Computed values

1. wurtzite zinc oxide, Te on the O site, net spin moment: 1 μB for charge +1, 0 μB for charge 0: r²SCAN (remark: from an extrapolated curve; such values missed their lab check) relaxation energy (charge +1, from the geometry of charge 0) 0.42 eV, Huang Rhys factor (charge +1, from the geometry of charge 0) 14
2. diffusion of subsurface N toward the Si-terminated IrSi(011) surface, b < a < c setting, least strongly bound N of an adlayer of 5.1 nm⁻² (4/cell), others kept on the surface, most stable subsurface site (≤ 2.15 Å deep) → most stable surface site: RPBE on rescaled rev-vdW-DF2 geometries (remark: not checked against measurements; the layer reconstructs the surface, and other reconstructions may be lower; a whole plane shifted sideways, so it may depend on the slab's size; metastable, as a structure with another adatom moved lies lower; the saddle leads to a state with another adatom moved) overall barrier (without zero-point energy) 1.39 eV
3. C (Fd-3m), Mn on C's site, charge 0, spin 1/2, about D2d symmetry, nucleus: Mn with 12 C at 1.76 to 2.57 Å, part of the defect and with the most spin: r2SCAN on HSE06 geometries (remark: not checked against measurements) quadrupole coupling eQVzz/h of ⁵⁵Mn 75.8 MHz
4. FeF₃(011̄2) surface at its five-coordinated site, top Fe atom (originally bonded to 5 F) carrying 2 acac (the surface has 2 F fewer), in-plane supercell area: 1.33 nm2: r2SCAN+rVV10 (remark: a state may be metastable; crowded by its periodic images) Bader charge of the Fe atom 2.05 e, total Bader charge of the ligands -0.93 e, outward displacement of the Fe atom 0.33 Å, length of the Fe atom's shortest bond to the surface 1.92 Å, number of the Fe atom's remaining bonds to the surface 4
5. gas-phase oxidative addition WCp2 + PH3 → WH(PH2)Cp2: PW6B95-D3(BJ)//ωB97X-D3(BJ) (remark: the same calculation in ωB97M-V missed its lab check on transition metals' reaction enthalpies; strong spin-orbit coupling is left out) reaction enthalpy at 298 K -175.3 kJ/mol
6. ZrO₂ in the tetragonal P42/nmc phase, -2% biaxial strain relative to the polar phase's (011) plane, lowest-energy orientation for this phase: HSE06 on r2SCAN+rVV10 geometries (remark: not checked against measurements) highest filled level relative to the polar Pca21 film's (aligned at the anions) -0.17 eV, lowest empty level relative to the polar Pca21 film's (aligned at the anions) -0.10 eV
7. amorphous In-Zn oxide (In:Zn = 2:1), O atom (bonded to 3 In and 1 Zn; 3.81 Å from the defect) at interstitial H (charge +1; as a hydroxyl; nearest metals Zn at 2.4 Å, In at 2.6 Å, In at 2.8 Å, In at 2.9 Å and In at 3.0 Å): LAK on r2SCAN geometries (remark: such values missed their lab check; a learned potential made the glass; the structure isn't a minimum in HSE06; the sign means little, as η is near 1) quadrupole coupling C_Q of ¹⁷O -1.87 MHz
8. amorphous In-Ga-Zn-O (In:Ga:Zn = 1:4:1), O atom (bonded to 3 Ga; 2.86 Å from the defect) at interstitial H (charge +1; as a hydroxyl; nearest metals Ga at 2.5 Å, Ga at 2.6 Å, Ga at 2.6 Å, Ga at 3.1 Å and Ga at 3.2 Å): HSE06 on r2SCAN geometries (remark: such values missed their lab check; a learned potential made the glass) quadrupole coupling C_Q of ¹⁷O 6.02 MHz
9. cobalt interstitial in amorphous Sc₂O₃, averaged over the lowest-energy site in each cell: DD-PBE0 on r2SCAN geometries (remark: not checked against measurements; a learned potential made the glass; an electronic state is unsure) transition level above valence band (0/-1) 5.28 eV
10. Hf in place of one Ti atom 0.4 Å below the Si/Ti-terminated TiSi(210) surface, axes b < c < a: r2SCAN+rVV10 on rescaled rev-vdW-DF2 geometries (remark: the same calculation in rev-vdW-DF2 missed its lab check on pure metals) substitution energy (Hf taken from solid Hf, Ti returned to solid Ti) 0.10 eV, segregation energy (from the like site 5.1 Å deep, negative if this site is favored) 0.02 eV
11. Zn interstitial near the amorphous HfO₂/amorphous InGaZn₄O₇ interface, 1.0 Å into the amorphous InGaZn4O7 from interface 2, bonded to 4 O at charge +2: TASK (remark: one site in one model; shallow levels aren't counted; includes a wider rearrangement of the stack; the defect moves or rebonds away from this site) stable charge across the gap of amorphous InGaZn4O7 2 e
12. RuO₄ on H/Ru(101̄5) at an H precoverage of 14.8 atoms/nm², periodic surface cell of 1.35 square nanometres: r2SCAN+rVV10//rev-vdW-DF2 (remark: the same calculation in rev-vdW-DF2 missed its lab check on clean surfaces; the layer rearranges into a higher form than its reference, and a lower one may exist; it may split as it lands; the layer has a lower arrangement that the search missed) change in adsorption energy from the clean surface (positive if weaker) 1.96 eV
13. reaction Rh(CH2CHCHCH2)(Cp)* + O* → Rh(CH2CHCHCH2)* + cyclo[CH(O)CHCHCHCH]* on Rh(211) precovered with 7.9 O per nm², periodic surface cell of 1.78 square nanometres: harmonic transition-state theory on optB88-vdW//rev-vdW-DF2 (remark: the same calculation in rev-vdW-DF2 missed its lab check on clean surfaces' barriers; the layer rearranges into a higher form than its reference, and a lower one may exist; the surface itself rearranges; only an estimate, as no saddle converged; may be too fast, as any rise to the separated fragments isn't counted) log10 of the forward rate constant in s⁻¹ (200 °C, per site at unit coverages) -28.8, log10 of the forward rate constant in s⁻¹ (300 °C, per site at unit coverages) -21.5, log10 of the forward rate constant in s⁻¹ (400 °C, per site at unit coverages) -16.4
14. amorphous In-Ga-Zn-O (In:Ga:Zn = 3:2:1), O atom (bonded to 2 In and 1 Ga; 2.92 Å from the defect) at interstitial H (charge -1; as a hydroxyl; nearest metals Ga at 2.4 Å, Ga at 2.5 Å, In at 2.6 Å, In at 2.9 Å and Ga at 3.3 Å): r²SCAN (remark: such values missed their lab check; a learned potential made the glass; metals trap two of the electrons, and in HSE06 such forms are almost never as stable as charge +1) quadrupole coupling C_Q of ¹⁷O 5.66 MHz, field-gradient asymmetry η 0.32
15. HF₂⁻-induced splitting of MoO₂(OH)-OMoO₂OH (MoO₃ model cluster) at its Mo–O bond under aqueous conditions, 6 additional explicit waters, etchant concentration 1 mol/L, via initial coordination of the entering group to the metal: ωB97M-V/SMD//B3LYP-D4 (remark: this method missed its lab check; includes the metal's uptake of water; the metal may hold too few waters; forms with a further bridge, which can be much lower, were left out) Gibbs energy of the reactant complex relative to the separated reactants (25 °C) -14.1 kJ/mol, Gibbs energy of the first transition state relative to the separated reactants (Mo-F forms, 25 °C) -3.7 kJ/mol, Gibbs energy of the first intermediate relative to the separated reactants (with the bond whole and a new group other than water on the metal, 25 °C) -37.2 kJ/mol, Gibbs energy of the second transition state relative to the separated reactants (Mo-F forms and H transfer, 25 °C) -14.5 kJ/mol, Gibbs energy of the second intermediate relative to the separated reactants (with the bond whole and a new group other than water on the metal, 25 °C) -47.3 kJ/mol, Gibbs energy of the third transition state relative to the separated reactants (Mo-O breaks, 25 °C) -17.7 kJ/mol
16. otherwise H-covered Si(110), band of the antisymmetric Si-H stretch of SiH3 bonded to Ge (one mode per cell) at the reacting site after the step Si2H6(g) → SiH3* + SiH3* (at two bonded surface atoms (bare Si and bare Ge)), 1.3 nm² cell: r2SCAN+rVV10 (remark: not checked against measurements; the product may have lower forms) infrared intensity (per cell, field normal to the surface) 0.6 km/mol
17. α-alumina, C on the O site adjacent to Ca on the Al site, charge -1, spin 1, about C1 symmetry, nucleus: C with 3 Al at 1.91 to 2.08 Å and 1 Ca at 2.34 Å, part of the defect and with the most spin: r2SCAN on HSE06 geometries net spin on the atom (in its Voronoi cell) 1.496 electrons
18. amorphous In-Ga-Zn-O (In:Ga:Zn = 1:2:1), O atom (bonded to 1 In and 2 Ga; 3.16 Å from the defect) at interstitial H (charge +1; as a hydroxyl; nearest metals Ga at 2.4 Å, Ga at 2.8 Å, Ga at 2.8 Å, Zn at 2.8 Å and Ga at 2.9 Å): r²SCAN (remark: such values missed their lab check; a learned potential made the glass; includes a lasting rearrangement of the glass) quadrupole coupling C_Q of ¹⁷O 5.79 MHz, field-gradient asymmetry η 0.35
19. HZO (Pc, monoclinic), La on the Zr site adjacent to a vacant O site, polar orthorhombic phase, Hf and Zr in alternate (001) planes, charge +1, on the O site with 2 Zr at 2.04 to 2.16 Å and 1 Hf at 2.13 Å, atom: O with 2 Hf at 2.10 to 2.22 Å, 1 Zr at 2.17 Å and 1 La at 2.45 Å, 2.4 Å from the defect: PBEsol ΔSCF on r2SCAN geometries (remark: such values missed their lab check) core-level O 1s binding-energy shift (relative to the same site in the perfect crystal) -0.25 eV, core-level O 1s binding-energy shift (relative to the mean over O's sites in the perfect crystal) -0.02 eV
20. bare Si0.5Ge0.5(100), with buckled dimers (p(2×2)), N atom (bonded to 2 H and N, and to Si of the surface) of intact adsorbed N2H4, coverage 0.82 per nm²: r2SCAN ΔSCF on r2SCAN+rVV10 geometries (remark: one random arrangement of the alloy) core-level N 1s binding energy (from the vacuum level of the adsorbate-free surface, calibrated to one measured line) 406.99 eV
21. Ge(111), with one H on each top Ge atom, etch step F2(g) → F (on a further Ge) + F (on a further Ge), with the surface's Ge-H parted, and Ge-H and H-F formed (the first reaction of F2 near the Ge-Ge back bond of (*Ge)GeF3; once the site has reacted with 2 HF), 1.25 nm² cell: r2SCAN+rVV10 zero-point correction to the adsorption energy before reaction 0.01 eV, zero-point correction to the reaction energy (from the separated reactants to the product) 0.08 eV
22. Y-doped tetragonal (P42/nmc) Hf₀.₅Zr₀.₅O₂ with Y on 12.5% of cation sites and compensating vacancies on 3.12% of O sites, polar-phase (111) in-plane lattice, ε_∥ = +2%, this phase in its lowest-energy epitaxial orientation, single quasirandom Hf₁₄Zr₁₄Y₄O₆₂ supercell: r2SCAN+rVV10 (remark: this method missed its lab check; the polar phase is strongly distorted; the tetragonal cell is distorted, and is tetragonal only on average) energy relative to the polar Pca21 film -24.4 meV per formula unit
23. Si₃₆O₇₅H₆ model of amorphous SiO₂ with a 1:6 OH-to-Si ratio, reaction Si-OH + HBr → Si-Br + H2O of one molecule with one Si-OH bond, for a representative 1.61 Å bond between the Si under attack (bound to 4 O) and the leaving-group O (bound to 1 H and 1 Si, bond angle 121°): r2SCAN+rVV10 (remark: this method missed its lab check on reaction energies; the glass is a bond-switching model; includes a lasting rearrangement of the glass) reaction energy (from the free gas and the empty glass, with the by-product removed to the gas, negative if favourable) 0.68 eV
24. amorphous InGaZnO₄ with a surface OH density of 6.9 nm⁻², band of the Ga-O stretch of OH bonded to Ga (one mode per cell) at the reacting site before the step O-H* + O-SiMe2(NMe2)* → (O)2SiMe2* + HNMe2 (earlier: SiMe2(NMe2)2 binds at O-H and loses NMe2 as HNMe2), slab model with a cell area of 1.2 nm²: PBEsol (remark: not checked against measurements; one small patch, and a learned potential made the glass; rough, from few k-points) infrared intensity (per cell, summed over both in-plane directions) 60 km/mol